Computed values

With DFT (r2SCAN), we obtain for a Zn atom (bonded to 4 O; 3.73 Å from the defect) at an O vacancy holding one H (charge +1; as H on metal; the missing O was bonded to 2 Ga and 1 Zn; nearest metals Ga at 1.8 Å, Ga at 2.0 Å, Zn at 2.7 Å, Zn at 2.9 Å and Zn at 3.2 Å) in amorphous InGaZnO4 quenched at 3 K/ps (remark: such values missed their lab check; a learned potential made the glass) a nuclear quadrupole coupling constant C_Q of ⁶⁷Zn of -21.9 MHz and a quadrupolar asymmetry parameter η_Q of 0.23.